Calculated properties

* TaN [P-62m], Y migration by the vacancy mechanism, on Ta's site, paired with a vacancy of Ta: optB86b-vdW on r2SCAN geometries (remark: the same calculation in r2SCAN missed its lab check; may not be converged with the cell's size) extrinsic diffusion activation energy (fixed vacancy concentration) 3.86 eV
* bare GaAs(110) surface, surface As atom (bonded to 3 Ga, and to Ru of the adsorbate; 0.1 Å below the adsorbate-free surface's top heavy atom) beside intact adsorbed RuO4, θ = 0.74 nm⁻²: r2SCAN ΔSCF on r2SCAN+rVV10 geometries (remark: its lab check passed, but had no case like this; partly dissociated, with a bond stretched by over 18%; a bond of the surface opens) arsenic 3d5/2 core-electron binding energy shift (ΔCEBE) from the same level in the substrate 0.48 eV, As 3d5/2 XPS shift due to initial-state effects, measured from the substrate's own peak 0.57 eV, As 3d5/2 final-state shift vs. the substrate line -0.09 eV